Simulation summary

formula & space group & case & method & remark & result \\
\hline
w-AlN & - & point defect C$_{Al}$, charge -2, spin 1/2, about Cs symmetry, nucleus: Al with 4 N at 1.88 to 1.95 Å, 3.15 Å from the atom with the most spin, mean of 2 alike & PBEsol on HSE06 geometries & this charge is never the stable one; the isotropic part lacks core polarization & isotropic component of the aluminum-27 hyperfine interaction 51.5 MHz; b(²⁷Al) = (A$_{∥}$ − A$_{iso}$)/2 2.80 MHz \\
hydroxylated monoclinic ZrO$_{2}$($\bar{1}$11) facet bearing 4.5 bridging OH groups per square nanometer & - & reaction O-H* + HfCpCl3 → O-HfCl3* + CpH (HfCpCl3 = trichloro(cyclopentadienyl)hafnium), 10 Pa gas pressure, 1.33 nm² cell & transition-state theory on rev-vdW-DF2//r2SCAN+rVV10 & this method missed its lab check on sticking probabilities; a higher saddle may lie on the way & log10(k_−1/s⁻¹) for the reverse step at 250 °C 9.7; log10 γ (γ = reaction probability per collision) at 250 °C 0.0 \\
amorphous HfO$_{2}$ with 6.7×10¹⁴ OH/cm² & - & reaction O-H* + Hf(MeCp)2Me2 → O-Hf(MeCp)Me2* + MeCpH (Hf(MeCp)2Me2 = dimethylbis(methylcyclopentadienyl)hafnium), 10 Pa gas pressure, 1.19 nm² cell & transition-state theory on ωB97M-V//r2SCAN+rVV10 & r2SCAN+rVV10 missed its lab check on sticking probabilities; a lower path may exist; crowded by its periodic images; one patch of a glass that a learned potential made; with estimated vibrations & log10 of the forward rate constant from the adsorbed state (s⁻¹) at 250 °C -3.6 \\
detachment of acac from BH$_{2}$ in BH$_{2}$OC(CH$_{3}$)(CHC(CH$_{3}$)(O))* on Ni(111), with both fragments remaining adsorbed & - & acac: acetylacetonate & rev-vdW-DF2 & - & r(B···O) of the scissile bond in the transition structure 2.15 Å; ν‡ (magnitude of the imaginary frequency, fixed slab) 276 cm-1; net Bader charge on the adsorbate in the activated complex -0.89 e; ZPVE correction to the forward barrier height -0.05 eV \\
a-In–Ga–Zn–O with cation ratio In:Ga:Zn = 1:2:1 & - & Ga atom (with a share of the trapped electrons; neighbours O at 1.84, 1.86 and 1.89 Å; nearest metal In at 2.67 Å; 4.7 Å from the defect) at interstitial H (charge -1; as a hydroxyl; nearest metals Ga at 2.4 Å, In at 2.5 Å, Ga at 3.0 Å, In at 3.3 Å and Ga at 3.3 Å) & HSE06 ΔSCF on r2SCAN geometries & not checked against measurements; a learned potential made the glass; metals trap two of the electrons, and in HSE06 such forms are almost never as stable as charge +1; includes a lasting rearrangement of the glass; without the cell's charged background, about 0.2 eV higher per unit of positive charge & XPS chemical shift ΔE$_{b}$ of the Ga 2p level relative to its mean in the defect-free film -0.17 eV \\
CH$_{3}$CH$_{2}$O adsorbed on (0001)-oriented Ru precovered with ethylbenzene at 1.3 × 10¹⁴ molecules/cm² & - & 1.59 nm² cell, PhEt: ethylbenzene & optB88-vdW//rev-vdW-DF2 & the same calculation in rev-vdW-DF2 missed its lab check on clean surfaces & energy of formation from CH$_{4}$(g), H$_{2}$O(g) and H$_{2}$(g) 0.77 eV \\
α-cristobalite SiO$_{2}$(101) surface with 4.9 single silanols/nm² & - & etch step (*O)3HfF + HF(g) → (*O)2HfF2···*OH (HF adding across the Hf-O back bond; Hf in place of the reacting Si atom), in-plane cell area of 1.63 nm² & r2SCAN+rVV10 & so low a frequency is only rough & lower bound on the imaginary frequency of the transition state 100 cm-1 \\
Bi-substituted Si$_{3}$Ge (P-4m2, 12.5% of the Ge sublattice, dopant concentration 1.5×10²¹ cm⁻³) & - & ordered alloy, periodic dopants in charge state q = 0, undoped lattice parameters from r2SCAN, w/o SOC & LAK on r2SCAN geometries & not checked against measurements; the Fermi level is uncertain; the sampled k-points may miss some valleys & Fermi level position with respect to the conduction band edge (E$_{F}$ − E$_{c}$) 0.698 eV \\
oxygen interstitial (O_i) in a-In-Ga-Zn-O with In:Ga:Zn = 3:2:1 & - & charge -2, as an oxide ion, with O bonded to Ga at 1.84 Å, Zn at 1.92 Å, In at 2.15 Å & r2SCAN meta-GGA & a learned potential made the glass & highest harmonic frequency from a partial Hessian of the defect atoms only 638 cm-1; q$_{Bader}$ of that O -1.30 e \\
otherwise chlorine-terminated Si(001)-2×1 surface & - & reaction C2H4(g) → C2H4* (addition to dangling bonds; one C atom bonds to each site) at the two atoms of one dimer (bare Si and bare Si), simulation cell of area 2.36 nm² & HSE06-D3(BJ)//r2SCAN+rVV10 & not checked against measurements & initial-state adsorption energy ΔE$_{ads}$ (negative if energetically favourable) -1.02 eV; ΔE from reactants at infinite separation to product -2.69 eV \\
4H-SiC & - & point defect Ta$_{i}$ & DD-RSH-CAM & a lower state may be missing; this method missed its lab check on levels & ZPL (h⁺ capture at q = +1) 1.78 eV; relaxation energy for hole capture in charge state +1 0.32 eV; mean phonon energy E$_{ph}$ for capture of a hole by the +1 charge state 89 meV; lower-bound estimate of the Huang–Rhys parameter S for hole trapping in charge state +1 3.6; classical barrier ΔE$_{b}$ for non-radiative hole capture in the +1 charge state 1.67 eV; luminescence band maximum for radiative capture of a hole by the defect with charge +1 1.46 eV \\
cyclo[BBB](ad) → BBB(ad) isomerization at the Mo(321) surface & - & - & r2SCAN+rVV10//rev-vdW-DF2 & not checked against measurements & reaction energy for separately adsorbed reactants and products -0.30 eV \\
RuSi & #221 & glide on (110) with slip vector 1/2[1$\bar{1}$1] & LDA on r2SCAN geometries & not checked against measurements; the energy rises all the way to the end & unstable stacking fault energy γ$_{usf}$ with relaxation only normal to the slip plane 1568 mJ/m² \\
Cu adatom on free-standing O-doped 1H-TaS$_{2}$ monolayer (one upper-face S replaced by O) & - & - & RPBE on rev-vdW-DF2 geometries & the same calculation in r2SCAN+rVV10 missed its lab check & E$_{bind}$ at the most favourable binding site, free-atom reference, positive when bound 2.52 eV; relative energy of the permeation transition state (reference: isolated atom) 0.48 eV; energy of the lowest-energy site referenced to the adatom on the pristine sheet -0.07 eV; energy change from an adatom on the pristine sheet to the transition state for crossing the sheet 2.94 eV \\
aqueous [VOF3(OH)(H2O)]⁻ & - & distorted octahedral, singlet & B3LYP-D4/C-PCM with no outer waters & - & highest harmonic vibrational frequency 3845 cm-1 \\
reaction of SiHCl$_{3}$ with HN(CH$_{3}$)$_{2}$ to form SiCl$_{3}$N(CH$_{3}$)$_{2}$ and H$_{2}$ in the gas phase & - & - & r2SCAN-D4//ωB97X-D3(BJ) & - & enthalpy of reaction at 298 K -68.9 kJ mol⁻¹ \\
electron attachment to an isolated SnO(OH) molecule with dissociation into neutral SnO and the OH⁻ anion & - & - & B2GP-PLYP-D3(BJ)//ωB97X-D3(BJ) & not checked against measurements & thermodynamic threshold (T = 0 K) -0.07 eV \\
inward migration of boron at the Al/Sc-terminated (111) surface of Al$_{3}$Sc & - & 1.1 × 10¹⁴ B atoms/cm², migration from the most favorable site no deeper than 2.15 Å to the most favorable one 2.15–4.3 Å deep & RPBE + harmonic transition-state theory on rescaled rev-vdW-DF2 geometries and vibrations & not checked against measurements; a host atom moved far off its site & log₁₀(k/s⁻¹) at 200 °C -6.3; log₁₀(k/s⁻¹) at 300 °C -3.0; log₁₀(k/s⁻¹) at 400 °C -0.7 \\
gas-phase reaction TaF4(NiPr2) → TaF4 + NiPr2 & - & - & PBE0-D3(BJ) & not checked against measurements & BDE at 298 K 346.3 kJ mol⁻¹; reaction entropy at 298 K and 1 bar 196 J/(mol K) \\
interstitial hydrogen in low-density amorphous InGaZnO$_{4}$ (4.75 g/cm³) & - & Δμ = 0 relative to ½H$_{2}$, E$_{F}$ = CBM, sample 3 with 168 atoms & HISS & a learned potential made the glass; the activation energy is too high, to judge by measurements & combined formation (lowest) and long-range migration energy, E$_{f}$ + E$_{b}$, in the +1 charge state 0.99 eV \\
V_O–2H complex near the interface of a-Al$_{2}$O$_{3}$ on a-InGaZnO$_{4}$ & - & 2.0 Å from interface 1 on the amorphous Al$_{2}$O$_{3}$ side & TASK & one site in one model; shallow levels aren't counted; the passivant doesn't stay bonded at the defect; includes a wider rearrangement of the stack; its depth differs with its charge & stable charge state at the VBM of amorphous InGaZnO$_{4}$ 4 e; defect charge state with the Fermi level at the conduction band edge of amorphous InGaZnO$_{4}$ 2 e \\
AlI$_{3}$* + NiCl$_{2}$* → AlClI$_{3}$* + NiCl* on NiAl(110) (Al/Ni termination) & - & - & harmonic transition-state theory on rev-vdW-DF2 & this method missed its lab check on barriers; an adsorbate has partly split; close to its periodic image, so may depend on the cell's size; only an estimate, as no saddle converged; further bonds break past the saddle & common logarithm of the rate constant of the back reaction in s⁻¹ per site, at 300 °C and unit coverages 6.3 \\
regular Si-Si bond with added 2 F near the interface of SiO2 on Si(001) & - & 0.2 Å from interface 2 on the amorphous SiO$_{2}$ side & HSE06 hybrid DFT & one site in one model; not checked against measurements & E(products) − E(reactants) for passivation by atom exchange with molecular F$_{2}$, with ε$_{F}$ at silicon midgap -7.27 eV; passivation reaction energy (negative if exothermic) from 2 HF, releasing H2 (Fermi level at mid-gap of Si) -1.46 eV \\
aqueous cleavage of the B-O bond of [B(OH)F2-OSiH3]⁻ (a cluster model of borosilicate glass) by water & - & 3 further explicit waters, in pure water, dissociative path & PBE0-D3(BJ)/SMD//B3LYP-D4 & this method missed its lab check; rough, as its top isn't a saddle & Gibbs free energy of activation ΔG‡ at 25 °C for the greatest climb from the reactants or any previously reached minimum 97.8 kJ mol⁻¹; per-bond log10 TST rate (rate in s⁻¹) in water alone at T = 25 °C -4.3 \\